When a (100) slab of PbGeP2O8 (C2/c) (terminated by half a plane of Pb over O, from the bulk band edges) is calculated with DFT-r2SCAN, the ionization energy is 6.23 eV.
We ran DFT-r2SCAN on a (11-23) slab of Ir3LaSi7 (R-3c) (terminated by La over Si, from the bulk band edges) and found that its ionization energy is 3.09 eV.
When a (100) slab of BaTeO4 (P2_1/c) (terminated by O over Ba, from the bulk band edges) is calculated with DFT-HSE06, the ionization energy is 6.12 eV.
When a (110) slab of C10H10N8Ni (P-1) (terminated by H over half a plane of C6H4N6, C, HN, C, H, Ni, H, N, CHN, H, CH, C3HN2, C3HN2, CH, H, CHN, N, H, Ni, H, C, HN, C, H, C6H4N6, H, C and N, from the bulk band edges) is calculated with r2SCAN+rVV10, the ionization energy is 5.58 eV.
When a (110) slab of C24H22Na2O12P4 (P-1) (terminated by H (out of H3C2PO) over 2 O, HO, half a plane of H, half a plane of H, HC, P, H2C2PO (out of H3C2PO) and C, from the bulk band edges) is calculated with r2SCAN+rVV10, the ionization energy is 7.05 eV.
We ran DFT-r2SCAN on a (10-12) slab of AgSrP (P6_3/mmc) (terminated by AgP over 2 Sr, from the bulk band edges) and found that its ionization energy is 2.96 eV.
When a (100) slab of N2H8PaF7 (P2_1/c) (terminated by H over half a plane of H2F2 and N, from the bulk band edges) is calculated with DFT-HSE06, the ionization energy is 9.44 eV.
When a (123) slab of Na4Ge2Se5 (P-1) (terminated by 0.5 Se (out of Na4Se5) over Ge, Na4Se4.5 (out of Na4Se5) and Ge, from the bulk band edges) is calculated with DFT-HSE06, the ionization energy is 6.15 eV.